{"compound": "monoclinic HgAlInO₂Se₂", "space_group": "C2", "method": "DFT (PBE)", "remark": "doubtful", "hole effective mass (harmonic mean over directions) [m₀]": 0.841}
{"compound": "tetragonal Pb₂HfZrO₆", "space_group": "I4/m", "method": "DFT (PBEsol)", "hole effective mass (harmonic mean over directions) [m₀]": 0.737}
{"compound": "MnReS4", "space_group": "P-1", "system": "-0.75% uniaxial strain along [001]", "method": "PBE+D3(BJ)", "remark": "doubtful", "hole effective mass (harmonic mean over directions) [m₀]": 1.366}
{"compound": "TiSi2O6", "space_group": "C222", "system": "on the lattice of SnSi2O6", "method": "AM05", "hole effective mass (harmonic mean over directions) [m₀]": 2.268}
{"compound": "orthorhombic ScHO₂", "space_group": "Cmc2₁", "system": "4 GPa", "method": "rev-vdW-DF2", "remark": "doubtful", "hole effective mass (harmonic mean over directions) [m₀]": 1.080}
{"compound": "monoclinic H₄NiO₂BrCl", "space_group": "Cm", "method": "PBE+U", "remark": "doubtful", "hole effective mass (harmonic mean over directions) [m₀]": 1.096}
{"compound": "monoclinic InGaO₃", "space_group": "Cm", "system": "(001)-plane biaxial strain: +3.6%", "method": "DFT (PBE)", "remark": "doubtful", "hole effective mass (harmonic mean over directions) [m₀]": 0.644}
{"compound": "trigonal Mo₄SSe₇", "space_group": "P3m1", "system": "(0001)-plane biaxial strain: -1%", "method": "r2SCAN+D3(BJ)", "hole effective mass (harmonic mean over directions) [m₀]": 1.223, "strain energy [meV/atom]": 3.179, "average of the two in-plane principal stresses (tension taken as positive) [GPa]": -2.425}
{"compound": "rhombohedral LiBiTi₂O₆", "space_group": "R3", "system": "+2% (0001) biaxial strain, out-of-plane dimension fixed", "method": "r2SCAN meta-GGA", "remark": "doubtful", "hole effective mass (harmonic mean over directions) [m₀]": 2.608}
{"compound": "Bi3InS3Se3", "space_group": "R3m", "system": "+2% biaxial strain in the (001) plane", "method": "PBE+D3(BJ)", "hole effective mass (harmonic mean over directions) [m₀]": 0.672, "strain energy [meV/atom]": 5.683, "average of the two in-plane principal stresses (tension taken as positive) [GPa]": 1.745}
{"compound": "cubic caesium antimonide", "system": "uniaxial [110] strain of +2.4%", "method": "DFT-LDA", "hole effective mass (harmonic mean over directions) [m₀]": 0.592}
{"compound": "cubic SrHfO3", "space_group": "Pm-3m", "method": "WC", "remark": "doubtful", "hole effective mass (harmonic mean over directions) [m₀]": 1.289}
{"compound": "rhombohedral Ge₃Sn₃N₈", "space_group": "R3̄m", "method": "rSCAN", "hole effective mass (harmonic mean over directions) [m₀]": 0.706}
{"compound": "cubic Na₃CaLuSe₄", "space_group": "P4̄3m", "method": "DFT (PBEsol)", "hole effective mass (harmonic mean over directions) [m₀]": 1.095, "VRH shear modulus G [GPa]": 10.01, "Hill-averaged Young's modulus [GPa]": 27.54, "C11 [GPa]": 50.75, "C12 [GPa]": 29.82}
{"compound": "tetragonal HfZr₃O₈", "space_group": "P4̄m2", "system": "uniaxial [001] strain of +1.2%", "method": "DFT (PBEsol)", "remark": "doubtful", "hole effective mass (harmonic mean over directions) [m₀]": 1.270}
{"compound": "tetragonal Na₄SrSe₂F₂", "space_group": "P4/mmm", "method": "PBE+D3(BJ)", "hole effective mass (harmonic mean over directions) [m₀]": 1.377}
{"compound": "monoclinic Pb₃ZrHfSnO₉", "space_group": "Pm", "method": "DFT (PBEsol)", "hole effective mass (harmonic mean over directions) [m₀]": 0.761}
{"compound": "CdMnCl₄", "system": "isolated sheet, uniaxial strain of -1% in the sheet plane, transverse to the shortest primitive vector", "method": "PBE+U", "remark": "doubtful", "hole effective mass (harmonic mean over directions) [m₀]": 1.095}
{"compound": "trigonal ZrSiC₂", "space_group": "P3m1", "method": "DFT (PBEsol)", "hole effective mass (harmonic mean over directions) [m₀]": 1.009}
{"compound": "cubic lanthanum aluminum oxide", "space_group": "Pm3̄m", "method": "PBE+D4", "remark": "doubtful", "hole effective mass (harmonic mean over directions) [m₀]": 0.856}
{"compound": "orthorhombic Pb₃Zr₂TiO₉", "space_group": "Amm2", "system": "6 GPa", "method": "DFT (PBE)", "hole effective mass (harmonic mean over directions) [m₀]": 0.540}
{"compound": "monoclinic K₃GaSe₃", "space_group": "P2₁/c", "system": "(010)-plane biaxial strain: -3%", "method": "DFT (PBE)", "hole effective mass (harmonic mean over directions) [m₀]": 2.539, "strain energy [meV/atom]": 6.477, "average of the two in-plane principal stresses (tension taken as positive) [GPa]": -0.965}
{"compound": "cubic KLaHfZrO₆", "space_group": "F4̄3m", "method": "WC", "remark": "doubtful", "hole effective mass (harmonic mean over directions) [m₀]": 1.351}
{"compound": "monoclinic InGa₃Al₂Sb₆", "space_group": "Cm", "method": "r2SCAN meta-GGA", "hole effective mass (harmonic mean over directions) [m₀]": 0.118}
{"compound": "rhombohedral AgBiSbCl", "space_group": "R3m", "system": "1 GPa", "method": "DFT-LDA", "remark": "doubtful", "hole effective mass (harmonic mean over directions) [m₀]": 0.191}
{"compound": "tetragonal SnGeO₂", "space_group": "P4/nmm", "system": "(001)-plane biaxial strain: +1.6%", "method": "DFT-LDA", "hole effective mass (harmonic mean over directions) [m₀]": 0.639, "strain energy [meV/atom]": 5.094, "average of the two in-plane principal stresses (tension taken as positive) [GPa]": 3.521}
{"compound": "15R-silicon carbide", "system": "(0001)-plane biaxial strain: +1.2%", "method": "DFT (PBEsol)", "hole effective mass (harmonic mean over directions) [m₀]": 0.529, "strain energy [meV/atom]": 5.348, "average of the two in-plane principal stresses (tension taken as positive) [GPa]": 6.814, "expt.": "unstrained SiC (phase not stated): hole mass = 1 m_e"}
{"compound": "tetragonal SrPbTi₂O₆", "space_group": "P4mm", "method": "DFT (PBEsol)", "hole effective mass (harmonic mean over directions) [m₀]": 0.493}
{"compound": "monoclinic Sc₂GaAl₃N₆", "space_group": "Cm", "system": "+2% strain along [001], no Poisson relaxation", "method": "DFT-LDA", "remark": "doubtful", "hole effective mass (harmonic mean over directions) [m₀]": 4.883}
{"compound": "monoclinic InGaAl₄N₆", "space_group": "Cm", "method": "rSCAN", "remark": "doubtful", "hole effective mass (harmonic mean over directions) [m₀]": 0.961}
{"compound": "trigonal WMoSSe₃", "space_group": "P3m1", "system": "(0001)-plane biaxial strain: -2.25%", "method": "PBE+D3(BJ)", "hole effective mass (harmonic mean over directions) [m₀]": 1.042, "strain energy [meV/atom]": 15.68, "average of the two in-plane principal stresses (tension taken as positive) [GPa]": -5.942}
{"compound": "tetragonal lutetium oxychloride (LuOCl)", "space_group": "P4/nmm", "method": "DFT (PBEsol)", "remark": "doubtful", "hole effective mass (harmonic mean over directions) [m₀]": 0.966}